First-principles data

formula	space group	functional	heat of formation [eV/atom]
UNp2TaN4	P2/m	r2SCAN meta-GGA	-1.50
Ba2SrCa	P2/m	r2SCAN meta-GGA	0.01